| formula | case | method | remark | result |
|---|---|---|---|---|
| α-cristobalite SiO2(101) surface with 4.9 single silanol groups per nm² | band of the bend of CH bonded to two C (mixed with the rock of CH3 bonded to O; the 2nd highest in wavenumber of 8 such; 2 modes per cell) at the reacting site after the step O-H* + SiPh(OMe)3 → O-SiPh(OMe)2* + MeOH, supercell cross-section 1.6 nm² | rev-vdW-DF2 | not checked against measurements; the product may have lower forms | I_IR per cell (E ⊥ surface) 0.3 km/mol |
| reaction HI* → H* + I* on Ru(0001) precovered with 1.3 cod per nm² | 1.59 nm² cell, cod: 1,5-cyclooctadiene | r2SCAN+rVV10//rev-vdW-DF2 | the same calculation in rev-vdW-DF2 missed its lab check on clean surfaces' barriers; the saddle is mainly another motion than the bond's breaking | activation energy from the adsorbed reactant 0.21 eV; E_a of the reverse step, with the products adsorbed apart as the reference 2.81 eV |